otherwise H-covered Si(001)-2×1, reaction Si2H6(g) → SiH3* + SiH3* (dissociative adsorption) at neighbouring atoms of two dimers in one row (bare Si and bare Si), 2.36 nm² cell by transition-state theory on rev-vdW-DF2//r2SCAN+rVV10 (remark: r2SCAN+rVV10 missed its lab check on barriers) -> common logarithm of the rate constant in s⁻¹ for the adsorbed reactant to cross the barrier at 800 °C 11.0, common logarithm of the rate constant in s⁻¹ for the adsorbed reactant to cross the barrier at 1000 °C 11.1
amorphous SiO2 surface with 4.1 OH groups per square nanometer, reaction O-H* + SiH2(NHtBu)2 → O-SiH(NHtBu)2* + H2 (first ligand exchange), lateral cell size 1.45 nm² by transition-state theory on r2SCAN+rVV10 (remark: this method missed its lab check on barriers; one patch of a glass that a learned potential made) -> lg(k/s⁻¹) for passage over the barrier from the adsorbed state at 100 °C -10.1, lg(k/s⁻¹) for passage over the barrier from the adsorbed state at 200 °C -5.4, lg(k/s⁻¹) for passage over the barrier from the adsorbed state at 300 °C -2.4, lg(k/s⁻¹) for passage over the barrier from the adsorbed state at 400 °C -0.2